Crystal  Functional  Remark  Thermochemical threshold energy at 0 K [eV]
gas-phase EI fragmentation MgCl(OH) + e⁻ → [Mg(OH)]⁺ + Cl + 2e⁻  PBE0-D3(BJ)//ωB97X-D3(BJ)  not checked against measurements  12.21
the gas-phase dissociative ionization e⁻ + WOCl4(C2H4) → WCl4(C2H4) + O⁺ + 2 e⁻  B2GP-PLYP-D3(BJ)//ωB97X-D3(BJ)  not checked against measurements; a ground state's spin is unsure  19.62
gas-phase electron-impact dissociative ionization SiF$_4$(NH$_3$) + e⁻ → NH$_3$⁺ + SiF$_4$ + 2e⁻  PBE0-D3(BJ)//ωB97X-D3(BJ)  not checked against measurements  10.36
Cl atom elimination from TiFCl$_3$ upon gas-phase electron capture to leave the TiFCl$_2$⁻ anion  r2SCAN-D4//ωB97X-D3(BJ)  not checked against measurements  2.64
gas-phase ion-pair formation e⁻ + Al(CH2tBu)Cl2 → AlCl2⁻ + CH2tBu⁺ (rearranged) + e⁻  PBE0-D3(BJ)//ωB97X-D3(BJ)  not checked against measurements  7.49
gas-phase dissociative electron attachment e⁻ + HfCp(NMe2)2 → Hf(NMe2)2⁻ + Cp  B2GP-PLYP-D3(BJ)//ωB97X-D3(BJ)  not checked against measurements  4.37
gas-phase dissociative ionization e⁻ + SiH(NHtBu) → SiH⁺ + NHtBu + 2 e⁻  CCSD(T)//ωB97X-D3(BJ)  not checked against measurements  12.26
gas-phase dissociative ionization e⁻ + GeH3(NEtMe) → GeH2(NEtMe) + H⁺ + 2 e⁻  r2SCAN-D4//ωB97X-D3(BJ)  not checked against measurements  16.78
dissociative electron capture by Te(SH)$_2$ in the gas phase giving Te(SH) + SH⁻  PBE0-D3(BJ)//ωB97X-D3(BJ)  not checked against measurements  0.02
gas-phase ion-pair formation e⁻ + ZnEt(NHMe) → Zn(NHMe)⁻ + C2H5⁺ + e⁻  B2GP-PLYP-D3(BJ)//ωB97X-D3(BJ)  not checked against measurements  9.80
Cl atom elimination from RhCl(CO)$_2$ upon gas-phase electron capture to leave the Rh(CO)$_2$⁻ anion  PBE0-D3(BJ)//ωB97X-D3(BJ)  not checked against measurements  1.66
ionizing collision of an electron with a free NiOBr molecule producing NiO + Br⁺ + 2e  ωB97M-V//ωB97X-D3(BJ)  not checked against measurements  14.64